Calculated properties

Zn-substituted 4H-SiC (P63mc, 2.78% of C atoms replaced, dopant density 1.3×10²¹ cm⁻³), periodic array of neutral dopants, site beside 4 Si (hexagonal), at the undoped r2SCAN lattice, site symmetry 3m, no spin-orbit coupling; HSE06 on r2SCAN geometries (remark: not checked against measurements; another form is close in energy, and other methods may prefer it); proportion of the CBM wavefunction residing on Zn: 4.4 %; spin splitting at the bottom of the conduction band (E_minority − E_majority): 0.043 eV